DFT results

compound & space group & theory & valence band effective density of states Nv at 300 K [per cm³] & separation of the two highest valence bands in the VBM spin channel [eV] & energy separation between the spin-up and spin-down valence-band maxima [eV] \\
\hline
sodium hexachloromolybdate(III) (Na3MoCl6) & P-31c & r²SCAN+U+rVV10 & 6.7e+20 & 0.00 & 1.01 \\
CsMnF4 & P4/n & r²SCAN+U & 2.2e+20 & 0.39 & 2.30 \\
sodium americium fluoride Na3AmF8 & I4/mmm & r2SCAN & 4.4e+20 & 0.58 & 0.68 \\
mercury chromium fluoride Hg2CrF8 & C2/m & r²SCAN+U+rVV10 & 3.6e+20 & 0.08 & 0.27 \\
cesium manganese titanium telluride Cs2MnTiTe4 & Fddd & r²SCAN+rVV10 & 2.5e+19 & 0.26 & 0.41 \\
strontium tin vanadium oxide Sr4Sn3VO12 & Fmmm & r²SCAN+U & 1.5e+20 & 1.30 & 1.29 \\
KCr3(SO4)2(OH)6 & R-3m & r²SCAN+U & 1.8e+20 & 0.27 & 0.40 \\
Mg(VO)2(PO4)2 & C2 & r²SCAN+U & 1.8e+20 & 0.10 & 1.34 \\